Computed values

| formula | space group | method | result |
|---|---|---|---|
| tetragonal Zn19SnTe20 | I-4 | HSE | calculated band gap E_g 1.38 eV |
| hexagonal HoRhBi | P-62m | r²SCAN | heat of formation -0.84 eV atom⁻¹ |
| orthorhombic SrZnTe2 | Pnma | r2SCAN+rVV10 | B_0 35 GPa |
| orthorhombic Yb3SiO(012) surface | Pnma | r2SCAN+rVV10 | surface energy σ 1.40 J m-2 |